PBEsol run on Ru self-diffusion along the Σ7 (21-30)[0001] symmetric tilt grain boundary in hcp Ru (remark: the same calculation in r2SCAN missed its lab check) finished: vacancy formation energy E_v^f (Ru) = 1.31 eV, Ru self-interstitial formation energy = 1.46 eV